Simulation summary

monoclinic HfO2 (P21/c), S on O's site, charge +4, on the O site with 3 Hf at 2.04 to 2.14 Å, atom: S with 2 O at 1.63 to 1.68 Å and 4 Hf at 2.51 to 3.25 Å, part of the defect by r²SCAN ΔSCF (remark: such values missed their lab check, which had only other elements; metastable, as the same atoms form a lower defect) → S 2p core-level shift with respect to S_O in the 0 charge state 6.00 eV, S 2p initial-state CLS vs. S_O (q = 0) 5.81 eV, core-hole screening contribution to the S 2p binding-energy shift with respect to substitutional S_O with charge 0 0.19 eV
bare Ta(110), reacted AlMe3 (split into C2H5Al (on Ta), H (on Ta) and CH3 (on Ta)), coverage 0.81 per nm² by r²SCAN on r²SCAN+rVV10 geometries (remark: other products may be lower) → Φ (with adsorbate) 4.36 eV
gallium mononitride, Cd–Al defect pair (Cd_{Ga}–Al_{Ga}), charge 0, spin 1/2, about Cs symmetry, nucleus: Ga with 4 N at 1.92 to 1.96 Å, 5.16 Å from the atom with the most spin, mean of 2 alike by r²SCAN on HSE06 geometries (remark: the isotropic part lacks core polarization; in a test radical the isotropic part was over 25% off the all-electron value) → isotropic hf interaction constant a of ⁶⁹Ga -19.5 MHz, dipolar hyperfine coupling T(⁶⁹Ga) (A∥ = A_iso + 2T) 2.58 MHz
CH2NH2(ads) → CH2NH(ads) + H(ads) on Al/Cu-terminated η2-CuAl(001) in the b < c < a axis setting by r²SCAN+rVV10//rev-vdW-DF2 (remark: not checked against measurements) → reaction energy with each species adsorbed separately 0.40 eV
bare Cu(111), surface Cu atom (bonded to 9 Cu, and to C and Co of the adsorbate; 0.1 Å above the adsorbate-free surface's top heavy atom; one of 5 alike) beside intact adsorbed dicobalt hexacarbonyl tert-butylacetylene, coverage 0.67 per nm² by r²SCAN+rVV10 (remark: partly dissociated, with a bond stretched by over 18%) → shortest Cu–Cu bond 2.48 angstrom, length of the longest copper–copper bond 2.59 angstrom, Cu(surface)-C(adsorbate) bond distance 2.10 angstrom, Cu(surface)-Co(adsorbate) bond distance 2.52 angstrom
iridium (Fm-3m), Cd diffusion by exchange with a vacancy, Ir-site substitutional–vacancy pair, vacancy also on the Ir site by PBEsol on r²SCAN geometries (remark: not checked against measurements) → barrier to long-range 3D migration 2.71 eV, energy of the highest solute–vacancy exchange transition state above the lowest-energy solute–vacancy pair 0.89 eV, solute–vacancy binding energy (positive = attractive) 0.26 eV
cubic yttrium sesquioxide (Ia-3), Si–Hf defect pair (Si_{Y}–Hf_{Y}), charge state 0, C1 symmetry by r²SCAN → mean separation of the defect's silicon atom from 3 neighbouring oxygen atoms 1.702 angstrom, net spin magnetic moment 0 μB
a C dangling bond (backed by three C, a C on a Si site of the top layer) with As in place of the C near the interface of SiO2 on the polar faces of 4H-SiC (model 4), 1.1 Å into the 4H-SiC from interface 1, the Si face, (0001), of 4H-SiC against SiO2 by HISS (remark: one site in one model; the same calculation in HSE06 missed its lab check) → ε(+1/0) − E_VBM, 4H-SiC 0.46 eV
CH3OH adsorbed on Ru(0001) precovered with 2.9 CH2CHCH2 per nm², 1.02 nm² cell by rev-vdW-DF2 → total net Bader charge summed over the adsorbate atoms -0.10 e, adsorption-induced work function change 0.23 eV, wavenumber of the stiffest harmonic adsorbate mode 3226 cm-1
clean (111) surface of palladium, surface Pd atom (bonded to 9 Pd, and to Zn of the adsorbate; level with the adsorbate-free surface's top heavy atom; one of 3 alike) beside the adsorbed product of the step ZnEt2 → ZnEt* + Et*, θ = 0.95 nm⁻² by PBEsol ΔSCF on r²SCAN+rVV10 geometries (remark: its lab check passed, but had no case like this; the product may have lower forms) → Pd 3d5/2 binding energy (referenced to the Fermi level, calibrated to one measured line) 335.06 eV, palladium 3d5/2 core-electron binding energy shift (ΔCEBE) from the same level in the substrate -0.02 eV
GaF3(01-12) at its sixfold site, reaction Ga(acac)* + F* + Sn(acac)2(g) → Ga(acac)2* + SnF(acac)(g) at a top Ga atom (originally bonded to 6 F), 2.01 nm² cell by HSE06-D3(BJ)//r²SCAN+rVV10 (remark: not checked against measurements; a state may be metastable) → reaction energy of ligand uptake -0.47 eV
boron nitride (F-43m), N recoil, 184-atom simulation box at 0 K, one trajectory at recoil energy 35.7 eV, 4 bonded B neighbours, knock-on along [-0.2 -1 -0.57] at 29° to the direction towards one of them, B atom 1.4 Å forward along the recoil axis and 0.8 Å off it by RPBE on r²SCAN geometries (remark: not checked against measurements) → maximum potential energy along the trajectory relative to the perfect crystal 28.49 eV
otherwise H-covered Si(001)-2×1, reaction GeCl3* + H* → GeCl2* + HCl(g) (elimination from an adsorbed fragment; the group's Cl leaves with the other site's H) at the two atoms of one dimer (Si-GeCl3 and Si-H), 2.36 nm² cell by HSE06-D3(BJ)//r²SCAN+rVV10 (remark: its k-points omit Γ, so the gap may be too wide; the saddle may be that of another motion) → computed thin-slab band gap with surface states for the activated complex 1.08 eV
amorphous oxide of In and Ga in the atomic ratio 1:5, O atom (bonded to 3 Ga at 1.89 to 2.03 Å), defect-free quenched configuration #4 by r²SCAN (remark: such values missed their lab check; a learned potential made the glass) → C_Q(¹⁷O) 5.74 MHz, quadrupolar asymmetry parameter ηQ 0.10
wurtzite ZnO(10-10) surface, hydroxylated to 3.0 terminal OH nm⁻² and 3.0 bridging OH nm⁻², with 3.0 H2O nm⁻², reaction O-H* + WF6 → O-WF5* + HF (first ligand exchange), 1.34 nm² simulation cell by transition-state theory on ωB97M-V//r²SCAN+rVV10 (remark: r2SCAN+rVV10 missed its lab check on barriers; other bonds change too) → log10 of the rate coefficient in s⁻¹ for crossing the barrier out of the adsorbed state at 100 °C -3.9, log10 of the rate coefficient in s⁻¹ for crossing the barrier out of the adsorbed state at 200 °C -0.3, log10 of the rate coefficient in s⁻¹ for crossing the barrier out of the adsorbed state at 300 °C 2.0, log10 of the rate coefficient in s⁻¹ for crossing the barrier out of the adsorbed state at 400 °C 3.7
α-Al2O3 (R-3c), Ir on Al's site, charge -2, spin 1, about C3 symmetry, nucleus: Al with 6 O at 1.78 to 2.00 Å, 3.63 Å from the atom with the most spin, mean of 3 alike by r²SCAN on HSE06 geometries (remark: this charge is never the stable one; the isotropic part lacks core polarization) → isotropic ²⁷Al HFCC 2.05 MHz, ²⁷Al dipolar hyperfine coupling b (A∥ = a_iso + 2b) 0.41 MHz
gaseous CuH(acac)(OH), acac: acetylacetonate by ωB97X-D3(BJ) (remark: a species has a lower, rearranged form) → permanent dipole moment 3.07 D
β-gallium sesquioxide, vacancy–In defect pair (Vac_{Ga}–In_{Ga}), charge -1, spin 1, on the Ga site with 4 O at a mean 1.84 Å and the Ga site with 6 O at a mean 2.00 Å, about Cs symmetry, nucleus: Ga with 6 O at 1.92 to 2.10 Å, 8.52 Å from the atom with the most spin, mean of 2 alike by r²SCAN on HSE06 geometries (remark: the isotropic part lacks core polarization; in a test radical the isotropic part was over 25% off the all-electron value) → isotropic hf interaction constant a of ⁶⁹Ga -46.5 MHz, dipolar hyperfine coupling T(⁶⁹Ga) (A∥ = A_iso + 2T) -0.23 MHz
gas-phase dissociative ionization e⁻ + NbF5(NCMe) → NbF4(NCMe) + F⁺ + 2 e⁻, NCMe: acetonitrile by PBE0-D3(BJ)//ωB97X-D3(BJ) (remark: not checked against measurements) → 0 K thermochemical threshold energy 22.58 eV
amorphous La2O3 on amorphous HfO2, O atom (bonded to 3 La at 2.26 to 2.56 Å; 2.4 Å from the defect's centre; 5.3 Å into the amorphous La2O3 from the interface) at an O vacancy (charge +1; spin moment 1 μB; 3.5 Å into the amorphous La2O3 from the interface) in a stack by r²SCAN ΔSCF on HSE06 geometries (remark: atoms' shifts narrowly missed their lab check; one small model of the interface; the mean of any spin-split line) → EB − ⟨EB⟩ for O 1s (average taken inside the amorphous La2O3 without the defect) -0.26 eV
beta-trisilicon tetranitride, Gd-on-Si substitution (Gd_{Si}) by r²SCAN (remark: the spin is unsure) → number of unpaired electrons outside 4f shells in charge state -3 0.0
WCl5 adsorbed on bare Si0.5Ge0.5(100), with buckled dimers (p(2×2)), coverage 0.82 per nm², reacted: split into WCl3 (on Ge) and 2 × Cl (on Si), 2 W-Cl bonds opened by HSE06-D3//r²SCAN+rVV10 (remark: the same calculation in r2SCAN+rVV10 missed its lab check; one random arrangement of the alloy; other products may be lower) → ΔE_ads, reactive, from the gas phase (exothermic < 0) -3.96 eV
amorphous SiO2/monolayer MoS2 stack, Mo atom (bonded to 5 S at 2.35 to 2.39 Å; 2.4 Å from the defect's centre; 3.0 Å into the monolayer MoS2 from the other interface) at an S vacancy (charge -1; spin moment 1 μB; 1.5 Å into the monolayer MoS2 from the interface) in a stack by PBEsol ΔSCF on HSE06+D3(BJ) geometries (remark: atoms' shifts narrowly missed their lab check; one small model of the interface; includes a wider rearrangement of the stack; atoms move off their sites) → contribution of initial-state effects to the molybdenum 3d XPS shift compared with the same atom without the defect -0.63 eV, Mo 3d chemical shift due to final-state effects, relative to the same atom in the defect-free system -0.10 eV
hydroxyl-terminated hexagonal La2O3(0001) with a surface OH density of 10.0 nm⁻², F atom (bonded to Mo, and to La of the surface; accepting 2 H bonds from O) of intact adsorbed MoF6, θ = 0.83 nm⁻² by r²SCAN ΔSCF on r²SCAN+rVV10 geometries (remark: not checked against measurements; one of several forms of this termination; the surface is metastable, as it has a lower form; a bond of the surface opens; a little less sure, as it converged slowly) → F 1s binding energy minus that of F bonded to Mo in gaseous MoF6 -4.84 eV, final-state relaxation contribution to the F 1s chemical shift from fluorine bonded to molybdenum in the free MoF6 molecule -1.15 eV